Computed values

HSEsol run on Cu₂SnCl₆ (R-3), free-standing 2D crystal, number of layers: 1 finished: electron affinity (EA) = 4.62 eV
HSE06 hybrid DFT run on Ca₂ScBiO₆ (0 1 0) surface (P2₁/c), 5.8-Å-thick slab finished: electron affinity (EA) = 3.56 eV
r2SCAN meta-GGA run on Tl₂Se₅, film with its surfaces parallel to the (010) planes, roughly 12 Å in thickness, outermost Se sites occupied by S finished: electron affinity (EA) = 4.53 eV
HSEsol run on Cd₂SPo (1 1 0) surface (I-42d), 4.4-Å-thick slab finished: electron affinity (EA) = 3.38 eV
r²SCAN+D3(BJ) run on In₃Ga₃S₂Te₄ (Cm), free-standing 2D crystal, layer count 2 finished: electron affinity (EA) = 4.01 eV
HSE06 hybrid DFT run on SrVZnF6 (P312), (11-20) surface, 8.1 Å film finished: electron affinity (EA) = 2.30 eV
HISS run on PbSnSe2 (R-3m), (11-20) surface, 8.5 Å film finished: electron affinity (EA) = 3.49 eV
DFT (PBEsol) run on Li₅CuO₄ (1 0 0) surface (P-1), 9.9-Å-thick slab finished: electron affinity (EA) = 3.20 eV
rMS-RPBEl run on AgInHfS3 (Cmcm), (010) surface, 15.0 Å film finished: electron affinity (EA) = 4.30 eV
DFT (PBEsol) run on TaTi₂O₆ (0 0 1) surface (P4₂/mnm), 8.9-Å-thick slab finished: electron affinity (EA) = 3.61 eV
HSE12s run on Na2Li2NpO5 (Cm), (010) surface, 6.7 Å film finished: electron affinity (EA) = 1.68 eV
rMS-RPBEl run on SrO (P63/mmc), (10-11) surface, 14.9 Å film finished: electron affinity (EA) = 1.95 eV [observed: SrO (Fm-3m): electron affinity 1 eV]
rev-vdW-DF2 run on In₂AlN₂As (1 0 0) surface (Imm2), 3.7-Å-thick slab finished: electron affinity (EA) = 3.67 eV
r2SCAN meta-GGA run on CdGaAsS (11-20) surface (R3m), 16.2-Å-thick slab finished: electron affinity (EA) = 4.05 eV
HSE06 hybrid DFT run on CsRbLa2O4 (P-6m2), (11-20) surface, 9.3 Å film finished: electron affinity (EA) = 0.69 eV
r2SCAN meta-GGA run on LiCaCoH₆ (1 1 0) surface (F-43m), 7.1-Å-thick slab finished: electron affinity (EA) = 2.78 eV
r2SCAN meta-GGA run on Al5P3As2 (Cm), (010) surface, 3.9 Å film finished: electron affinity (EA) = 3.62 eV
HSE06 hybrid DFT run on Bi₂Se₂Te, S_Se defect (6-fold site) in a sheet, 1/14 substitution (remark: doubtful) finished: electron affinity (EA) = 4.42 eV
DFT-LDA run on PbSn4Se5 (C2/m), (100) surface, 6.1 Å film (remark: doubtful: the cells may differ in a second way, such as a distortion that only some of them made, so their differences needn't come from the stated change) finished: electron affinity (EA) = 4.46 eV
GAM run on InGa3AlSb5 (Cm), (010) surface, 8.8 Å film finished: electron affinity (EA) = 3.76 eV
r2SCAN meta-GGA run on CdHg₂Zn₂Se₅ (11-20) surface (R3m), 6.3-Å-thick slab finished: electron affinity (EA) = 4.22 eV
MS2 run on WMoSe₂Te₂ (Cm), free-standing 2D crystal, number of layers: 1 finished: electron affinity (EA) = 3.83 eV
r2SCAN meta-GGA run on SrMnTeO₆ (11-20) surface (P312), 5.1-Å-thick slab finished: electron affinity (EA) = 5.06 eV
r2SCAN meta-GGA run on Mg₂Cd₂Se₃Te (11-20) surface (R3m), 10.8-Å-thick slab finished: electron affinity (EA) = 3.73 eV
r²SCAN+D3(BJ) run on In2TeSe (Cm), sheet, 2 layers (remark: doubtful) finished: electron affinity (EA) = 4.04 eV
HISS run on BaPdO3 (C2/m), (100) surface, 14.6 Å film finished: electron affinity (EA) = 1.61 eV
DFT-LDA run on BeZnS2 (Pmc21), (010) surface, 18.8 Å film finished: electron affinity (EA) = 3.26 eV
r2SCAN meta-GGA run on GaAl₄P₂Sb₃ (0 1 0) surface (Cm), 6.2-Å-thick slab finished: electron affinity (EA) = 4.90 eV
HSE06 hybrid DFT run on Hf₂TiO₆ (0 0 1) surface (P4₂/mnm), 14.0-Å-thick slab finished: electron affinity (EA) = 1.50 eV
r2SCAN meta-GGA run on scheelite-type UGeO₄ (0 0 1) surface, 11.0-Å-thick slab finished: electron affinity (EA) = 4.34 eV
DFT (PBEsol) run on InGaAsSb (1 1 0) surface (P222₁), 4.3-Å-thick slab finished: electron affinity (EA) = 3.84 eV
r²SCAN+D3(BJ) run on Ruddlesden–Popper NaLaTiO₄ (1 0 0) surface, 9.4-Å-thick slab finished: electron affinity (EA) = 2.04 eV